Simulation summary

Crystal & Symmetry & Functional & Result \\
\hline
monoclinic Cs₂BiSbO₄ & C2, no. 5 & DFT-PBE & Hill shear modulus 9.38 GPa; E_Hill 24.10 GPa \\
orthorhombic ordered Mg₀.₇₅Zn₀.₂₅F₂ & Immm, no. 71 & SevenNet-l3i5+D3(BJ) (machine-learned potential) & Hill shear modulus 46.19 GPa; E_Hill 119.4 GPa; highest Γ-point phonon frequency of the simulation cell 509.9 cm^-1; MgF₂–ZnF₂ mixing energy (P42/mnm endmembers as reference) 2.267 meV/atom; Poisson's ratio (Voigt–Reuss–Hill average) 0.292; vL (polycrystal) 6.650 km/s \\
TiMoCS & P-6m2 & PET-OMat-S (machine-learned potential) & Hill shear modulus 103.1 GPa; E_Hill 262.7 GPa; C11 330.4 GPa; C12 110.7 GPa; C13 135.7 GPa; C33 313.0 GPa \\
rhombohedral YScGa₂O₆ (yttrium scandium gallium oxide) & R3, no. 146 & DFT-PBEsol & Hill shear modulus 73.19 GPa; E_Hill 193.3 GPa; highest Γ-point phonon frequency of the simulation cell 661.2 cm^-1; YGaO₃–ScGaO₃ mixing energy (R32 endmembers as reference) -12.87 meV/atom; Poisson's ratio (Voigt–Reuss–Hill average) 0.321; vL (polycrystal) 7.117 km/s \\
monoclinic ordered In₀.₆Ga₀.₄As & Cm, no. 8 & PET-OMAD-S (machine-learned potential) & Hill shear modulus 28.08 GPa; E_Hill 72.27 GPa \\
monoclinic SnPbGe₂Si₂ & Cm, no. 8 & MACE-MPA-0 (machine-learned potential) & Hill shear modulus 20.42 GPa; E_Hill 54.16 GPa; highest Γ-point phonon frequency of the simulation cell 349.5 cm^-1; SnGeSi–PbGeSi mixing energy (Cm endmembers as reference) 10.61 meV/atom; Poisson's ratio (Voigt–Reuss–Hill average) 0.326; vL (polycrystal) 3.802 km/s \\
monoclinic Ge₂Hf₃SiN₈ & Pm, no. 6 & PET-MAD-S 1.6+D3(BJ) (machine-learned potential) & Hill shear modulus 33.45 GPa; E_Hill 93.67 GPa; highest Γ-point phonon frequency of the simulation cell 977.3 cm^-1; Poisson's ratio (Voigt–Reuss–Hill average) 0.400; vL (polycrystal) 5.359 km/s; shear sound speed (polycrystalline) 2.188 km/s \\
Zr4PtZn & C2/m & MACE-MPA-0 (machine-learned potential) & Hill shear modulus 50.52 GPa; E_Hill 134.3 GPa \\
cubic ordered Sr₀.₅Ca₀.₅TiO₃ & Fm3̄m, no. 225 & DFT (r2SCAN) & Hill shear modulus 119.7 GPa; E_Hill 297.2 GPa \\
orthorhombic ordered Hg₀.₄Zn₀.₆Se₀.₂Te₀.₈ & Imm2, no. 44 & SevenNet-0 (machine-learned potential) & Hill shear modulus 12.29 GPa; E_Hill 33.48 GPa \\
orthorhombic W₃Ge₂Si₄ & Fmm2, no. 42 & PET-OMat-S (machine-learned potential) & Hill shear modulus 144.2 GPa; E_Hill 348.1 GPa \\
monoclinic AlIn₃Ga₂Se₄S₂ & Cm, no. 8 & PET-OMat-S+D3(BJ) (machine-learned potential) & Hill shear modulus 14.64 GPa; E_Hill 37.30 GPa; highest Γ-point phonon frequency of the simulation cell 399.7 cm^-1; In₂GaSe₂S–Al₂GaSe₂S mixing energy (Cm endmembers as reference) -8.423 meV/atom \\
trigonal ordered Ga₀.₅Al₀.₅B₂N₃ & P3m1, no. 156 & DFT-PBE & Hill shear modulus 189.2 GPa; E_Hill 460.5 GPa; C11 515.9 GPa; C12 144.6 GPa \\
trigonal ScGe₂InTe₅ & P3m1, no. 156 & DFT (LDA) & Hill shear modulus 18.02 GPa; E_Hill 46.81 GPa; C11 74.01 GPa; C12 26.67 GPa; C13 23.44 GPa; C33 56.61 GPa \\
monoclinic ordered Hf₀.₅Ti₀.₅VO₄ & Pm, no. 6 & PET-OMat-S (machine-learned potential) & Hill shear modulus 23.89 GPa; E_Hill 65.06 GPa; Poisson's ratio (Voigt–Reuss–Hill average) 0.361 \\
Cd3ZnTeSSe2 & Cm & MACE-MPA-0+D3(BJ) (machine-learned potential) & Hill shear modulus 14.20 GPa; E_Hill 38.89 GPa; highest Γ-point phonon frequency of the simulation cell 264.1 cm^-1; Cd₃ZnS₂Se₂–Cd₃ZnTe₂Se₂ mixing energy (Cmm2 endmembers as reference) 11.57 meV/atom \\
orthorhombic ordered Mg₀.₂Zn₀.₈O & Imm2, no. 44 & MACE-MPA-0 (machine-learned potential) & Hill shear modulus 42.64 GPa; E_Hill 115.0 GPa; Poisson's ratio (Voigt–Reuss–Hill average) 0.349 \\
rhombohedral TiSnSi₈C₁₀ & R3m, no. 160 & PET-OMat-S+D3(BJ) (machine-learned potential) & Hill shear modulus 128.7 GPa; E_Hill 316.8 GPa; C11 410.5 GPa; C12 101.8 GPa; C13 65.73 GPa; C33 477.5 GPa \\
Nb6AlAu & Pm-3 & PET-MAD-S 1.6 (machine-learned potential) & Hill shear modulus 48.94 GPa; E_Hill 132.0 GPa; highest Γ-point phonon frequency of the simulation cell 275.4 cm^-1 \\
chalcopyrite MgSiP₂ & - & DFT-PBEsol & Hill shear modulus 31.98 GPa; E_Hill 84.10 GPa; C11 123.9 GPa; C12 54.76 GPa; C13 65.47 GPa; C33 78.47 GPa \\
K2SeS2 & Cmc21 & PET-MAD-S 1.6 (machine-learned potential) & Hill shear modulus 11.73 GPa; E_Hill 29.22 GPa; highest Γ-point phonon frequency of the simulation cell 371.6 cm^-1; K₂S₃–K₂Se₃ mixing energy (Cmc21 endmembers as reference) -0.356 meV/atom; Poisson's ratio (Voigt–Reuss–Hill average) 0.246; vL (polycrystal) 3.648 km/s \\
trigonal ordered Mg₀.₁₂₅Cd₀.₃₇₅Zn₀.₅Se & P3m1, no. 156 & PET-MAD-S 1.6 (machine-learned potential) & Hill shear modulus 20.68 GPa; E_Hill 54.90 GPa; C11 79.92 GPa; C12 38.82 GPa; C13 34.87 GPa; C33 100.9 GPa \\
orthorhombic MgCdZnO₃ (magnesium cadmium zinc oxide) & Cmc2₁, no. 36 & SevenNet-l3i5 (machine-learned potential) & Hill shear modulus 32.25 GPa; E_Hill 87.90 GPa \\
monoclinic HfPtS₄ (hafnium platinum sulfide) & C2/m, no. 12 & PET-OMat-S+D3(BJ) (machine-learned potential) & Hill shear modulus 27.52 GPa; E_Hill 69.00 GPa; Poisson's ratio (Voigt–Reuss–Hill average) 0.254 \\